[r2SCAN+rVV10] methylated amorphous SiO2 (a model of SiOCH), with 2.8 Si-CH3 and 1.4 OH per nm², reaction OH* + Si(OH)(OtBu)3 → C12H27O4Si* + H2O (Si(OH)(OtBu)3 = tris(tert-butoxy)(hydroxy)silane) at a full inhibitor layer of (dimethylamino)trimethylsilane (bound by SiMe3(NMe2) + H* → SiC3H9* + C2H7N; 0.7 per nm²), 1.45 nm² cell (remark: one patch of a glass that a learned potential made; the slab may have a lower form): Bader charge of the reacting Si atom at the transition state = 3.22 e, Bader charge of the reacting H atom at the transition state = 0.67 e